Simulation summary

When Nb2GaC MAX phase [P63/mmc] (-0.75% biaxial strain in the (0001) plane) is calculated with r2SCAN, the lowest optical phonon frequency at Γ (imaginary shown as negative) is 83.01 1/cm.
We ran HSE06 on In3N2P [P3m1] and found that its theoretical band gap is 0.00 eV.
When Cs4BeBi2 [R-3m] is calculated with LDA, the V/N is 47.3 Å^3/atom.
When Ca$_{3}$Ag$_{2}$Ga [P4/mmm] is calculated with MACE-MPA-0 (machine-learned potential), the formation enthalpy is -0.37 eV atom⁻¹.
When PdAg3Zn4 [P4/mmm] is calculated with r2SCAN, the theoretical band gap is 0.00 eV.
We ran MS1 on ordered GaTe0.25Se0.25S0.5 [Cm] (+2% biaxial strain in (100), no Poisson relaxation) and found that its theoretical smallest direct gap is 0.949 eV.
We ran HSE06 on AgCuCdSiS$_{4}$ [I$\bar{4}$] and found that its Θ$_{D}$ (elastic) is 286.2 K.
When Ti$_{2}$CGe MAX phase [P6$_{3}$/mmc] (+1.5% (10$\bar{1}$0) biaxial strain, out-of-plane dimension fixed) is calculated with PBEsol, the D(E) averaged from about 0.2 eV below to about 0.2 eV above E$_{F}$ is 0.413 states/eV per atom, the energy difference ΔE with respect to the unstrained lattice is 7.310 meV per atom and the mean biaxial stress (tension positive) is 5.727 GPa.
We ran r2SCAN+D3(BJ) on AuNO$_{2}$F$_{6}$ [P2/m] (P = 0.5 GPa) and found that its theoretical smallest direct gap is 2.526 eV.
We ran SOGGA on In6GaAs3Sb4 [Cm] and found that its lowest optical phonon frequency at Γ (imaginary shown as negative) is 30.19 1/cm.
When In$_{5}$GaAs$_{2}$Sb$_{4}$ [C2] (+4.5% (001) biaxial strain, out-of-plane dimension fixed) is calculated with r2SCAN, the lowest optical phonon frequency at Γ (imaginary shown as negative) is 47.70 1/cm.
We ran MACE-MPA-0 (machine-learned potential) on MgSc2C [R-3m] and found that its V/N is 18.9 Å^3/atom.
When Y$_{2}$S$_{2}$Se [Immm] is calculated with PBEsol, the V/N is 26.7 Å^3/atom.
When SnTaNbSO$_{5}$ [Cm] is calculated with revTPSS (remark: doubtful: it includes the strain energy of another functional's geometry), the formation enthalpy is -1.99 eV atom⁻¹.
We ran r2SCAN on Ga$_{4}$AlBAs$_{6}$ [P3m1] (remark: doubtful: the gap is so narrow that the bands may be inverted) and found that its hole eff. mass (directional harmonic avg.) is 0.132 m_0.
When elemental nitrogen [C2/c] (P = 2 GPa) is calculated with rVV10, the V/N is 15.8 Å^3/atom.
We ran r2SCAN0 on BaTl$_{2}$S$_{2}$Se$_{2}$ [Cccm] and found that its theoretical band gap is 2.97 eV.
When KLi$_{2}$As [Pmmn] is calculated with r2SCAN, the formation enthalpy is -0.72 eV atom⁻¹.
We ran HSE06 on GeSiC2 [R3m] (on the lattice of TiSiC2) and found that its theoretical band gap is 2.18 eV.
When Ag$_{2}$HgGeS$_{3}$Te [Cm] ((001)-plane biaxial strain: -1.5%) is calculated with PBEsol (remark: without LO-TO splitting), the highest Γ-point phonon frequency is 366 1/cm.
When CsRb$_{3}$Na$_{4}$Se$_{2}$Te$_{2}$ [I4mm] is calculated with PET-MAD-S 1.6 (machine-learned potential), the V/N is 34.6 Å^3/atom.
We ran r2SCAN+rVV10 on SrLaAg2Sb2 [P-3m1] and found that its D(E) averaged from about 0.2 eV below to about 0.2 eV above E$_{F}$ is 0.354 states/eV per atom.
When ScRhPdCd [F$\bar{4}$3m] is calculated with HISS, the V/N is 16.6 Å^3/atom.
We ran HSE06 on PtPd$_{2}$ [P$\bar{3}$m1] ((0001)-plane biaxial strain: +2%) and found that its D(E) averaged from about 0.2 eV below to about 0.2 eV above E$_{F}$ is 1.170 states/eV per atom, its avg. Fermi velocity v$_{F}$ is 4.088 10⁵ m/s, its energy difference ΔE with respect to the unstrained lattice is 8.386 meV per atom and its mean biaxial stress (tension positive) is 4.624 GPa.